DFT results

Compound	Case	Functional	Remark	Mean Bader charge on the bonded Si neighbors before the kick [e]
Si(100)-(2×1), with one Cl on each dimer atom	recoil ejection of Cl from the surface, kick along the outward normal to the Cl atom, which has 1 Cl-Si bond to the surface and is outermost, 1.18 nm² cell at 0 K	r²SCAN	Bader's method divides the host's own bonds unreliably	0.67